Calculated properties

| formula | space group | system | theory | position of the first maximum in the first derivative of the full-core-hole Ge K-edge XAS spectrum [eV] | photon energy of the first Ge K-edge NEXAFS peak (FCH) [eV] | Ge K-edge XANES first-peak cross section (full core hole) [Mb] | energy of the strongest Ge K-edge peak (full core hole) [eV] |
|---|---|---|---|---|---|---|---|
| Ga<sub>2</sub>GeTe | I-42d | element: Ge, hole: whole | r2SCAN, with a whole hole | 11120.7 | 11124.9 | 0.0266 | 11124.9 |